Calculated properties

| Formula | Symmetry | System | Theory | Remark | Result |
|---|---|---|---|---|---|
| YTaN2O | Pmc21 | neutral O vacancy, 40-atom cell, from the pure elements | r2SCAN+rVV10 | - | defect formation energy 5.7 eV |
| KZnSb | P63/mmc | (11-20) surface, 9.0 Å film | HSE | - | calculated band gap Eg 1.8 eV |
| Au2Y2Si3 | P2_1/m, no. 11 | Au_Si× defect (3-fold site), periodic cell with 28 atoms | HSE | - | D(E) averaged from about 0.4 eV below to about 0.4 eV above EF 0.224 states/eV per atom |
| SrAuSbTe3 | P21/m | - | MACE-MPA-0 (machine-learned potential) | - | lowest zone-center optical phonon frequency (negative if imaginary) 28.31 cm-1 |
| AuPtW | P4/nmm, no. 129 | (100) facet, film thickness 5.5 Å | BLYP | - | work function φ 4.7 eV |
| La2SiO5 | P2_1/c, no. 14 | Ti_La defect (8-fold site), 1/8 substitution | HSE | doubtful: two programs disagree under PBEsol | largest single-site spin moment (m_max) 0.748 μB |
| TaSe2H | R3m, no. 160 | sheet, 3-layer stack | HSE12s | - | calculated Eg (direct) 2.843 eV |
| Ru3MoGe4 | R3, no. 146 | - | EV93 | - | D(E) averaged from about 0.4 eV below to about 0.4 eV above EF 0.637 states/eV per atom |
| Ag2Mg13 | P-1, no. 2 | Pb_Ag defect, 1/6 substitution | LDA | doubtful: it includes the strain energy of another functional's geometry | ΔE_sub 0.6 eV |
| CuZr2Si4 | Cmcm, no. 63 | (001) facet, film thickness 3.7 Å | r²SCAN | - | surface formation energy 1.5 J/m^2 |
| RbAg2PS2Se2 | C2 | neutral Se-on-S antisite, 32-atom cell, from the pure elements | r²SCAN | - | defect formation energy 0.3 eV |
| NiPt2Fe | P4mm, no. 99 | V_Fe× defect, periodic cell with 32 atoms | GGA-PBEsol | - | average nearest-neighbor outward relaxation at the defect site -0.035 Å; maximum host-atom displacement 0.055 Å |
| Zn2Cd3S3Se2 | Imm2, no. 44 | (100) facet, film thickness 8.1 Å | HISS | - | calculated band gap Eg 2.9 eV |
| ZnZr3O | Cmcm, no. 63 | (110) facet, film thickness 12.9 Å | BEEF-vdW | - | work function φ 3.6 eV |
| MgF2 | - | (110) film, about 10 Å thick, with bromine in place of the outermost fluorine | HSE | - | ionization potential (IP) 5.6 eV |
| Ni7Ta6 | R-3m, no. 166 | (10-11) facet, film thickness 8.2 Å | GGA-PBEsol | - | surface formation energy 3.0 J/m^2 |